First-principles data

When a neutral vacancy on the zinc sublattice (VZn) (5-fold site) in Ga₄SiSr₂Zn₃ (P-4m2) (30-atom cell) is calculated with HISS, the average DOS within approximately ±0.4 eV of the Fermi level is 0.290 states/eV per atom.